* single-silanol-terminated (101) surface of α-cristobalite SiO2 with a hydroxyl density of 4.9 nm⁻², etch step (*O)SiF3 + HCl(g) → *OH + SiClF3(g) (HCl breaking the last Si-O back bond), 1.63 nm² cell: HSE06-D3(BJ)//r2SCAN+rVV10 with a ωB97M-V cluster correction (remark: r2SCAN+rVV10 missed its lab check on barriers) intrinsic activation barrier (referenced to the adsorbed reactants) 1.28 eV, relative TS energy (separated reactants = 0) 0.87 eV, backward barrier from the surface-bound products 0.64 eV
* Si(100)-(2×1):Cl with one Cl on each dimer atom, etch step (*Si)SiCl3 + Cl(g) → *Si• + SiCl4(g) (Cl• breaking the last Si-Si back bond; once the site has reacted with 2 Cl2), 1.18 nm² cell: rev-vdW-DF2//r2SCAN+rVV10 (remark: r2SCAN+rVV10 missed its lab check on barriers; includes the strain of a crowded layer; semilocal DFT tends to lower or remove radicals' barriers) ΔE‡ relative to the adsorbed state 0.34 eV
* germanium monolayer on silicon (001)-(2×1), hydrogen-passivated away from the reaction site, reaction SiH2* → Si* + H2(g) (elimination from an adsorbed fragment; the group's H leaves with one of its own H atoms) bridging the two atoms of one dimer (Ge and Ge), 2.36 nm² cell: r2SCAN+rVV10 (remark: not checked against measurements; a higher saddle may lie on the way) activation energy 1.81 eV, backward barrier from the adsorbed products 0.24 eV